Simulation summary

- hexagonal SmZnGa (P63/mmc): r²SCAN DOS at E_F 0.39 per eV per atom
- Cu3Al (Pm-3n): r²SCAN DOS at E_F 0.29 per eV per atom
- Ba2Pd4AuBi3 (P-4m2): r2SCAN+rVV10 DOS at E_F 0.48 per eV per atom
- shandite Co3InSnS2: r²SCAN DOS at E_F 0.14 per eV per atom
- CaYRhGa (Amm2): r²SCAN DOS at E_F 0.65 per eV per atom
- tetragonal BaPt2In2 (P4/nmm): r²SCAN DOS at E_F 0.54 per eV per atom
- tetragonal SrZnGe3 (I4mm): r²SCAN DOS at E_F 0.31 per eV per atom
- monoclinic V3CSe3 (P21/m): r²SCAN DOS at E_F 0.28 per eV per atom
- tetragonal La5Ag4Au (P4/mmm): r²SCAN DOS at E_F 0.77 per eV per atom
- rhombohedral MgFe3Rh4 (R-3m): r²SCAN DOS at E_F 0.30 per eV per atom
- HfAl8 (I4/mmm): r²SCAN DOS at E_F 0.48 per eV per atom
- orthorhombic Sc2MgNb (Cmmm): r²SCAN DOS at E_F 0.98 per eV per atom
- ZrFe2SiC (Cmcm): r²SCAN DOS at E_F 0.36 per eV per atom
- Ca2MgAg3Sn4 (P-4m2): r²SCAN DOS at E_F 0.32 per eV per atom
- tetragonal CaMg4Sn3 (P4/mmm): r²SCAN DOS at E_F 0.17 per eV per atom
- Zr2Rh3Ir3 (Pmmm): r²SCAN DOS at E_F 0.70 per eV per atom
- orthorhombic Y2PtZn5 (Cmcm): r²SCAN DOS at E_F 0.39 per eV per atom
- Au5ZnSn (P4/mmm): r²SCAN DOS at E_F 0.32 per eV per atom
- cubic Ba2ZnNbO6 (Fm-3m): r²SCAN DOS at E_F 0.48 per eV per atom
- hexagonal Ba2ZnGe3 (P63/mmc): r²SCAN DOS at E_F 0.15 per eV per atom
- orthorhombic Zr5Ir2Bi2 (Cmce): r²SCAN DOS at E_F 0.78 per eV per atom
- CsBeP (P4/nmm): r2SCAN+rVV10 DOS at E_F 0.33 per eV per atom
- Pd7ZnAs2 (I4/mmm): r²SCAN DOS at E_F 0.35 per eV per atom
- hexagonal Ni2In (P63/mmc): r²SCAN DOS at E_F 0.49 per eV per atom